Computed values

According to optB88-vdW//r2SCAN+rVV10, the reaction O-H* + RuO4 → O-RuO3(OH)* on (101)-oriented α-cristobalite SiO2 with single ≡Si–OH groups at a surface concentration of 4.9 nm⁻² (lateral cell area: 1.63 nm²) (remark: not checked against measurements) has a ΔE_rxn (separated reactants → adsorbed products) of 0.48 eV.

According to optB88-vdW//rev-vdW-DF2, Al(C2H5)Cl2* → AlCl2* + C2H5* on Al/Sc-terminated Al3Sc(111) (remark: this method puts whole depositions too far uphill) has a reaction energy E_rxn, non-interacting separate adsorbates of 0.27 eV.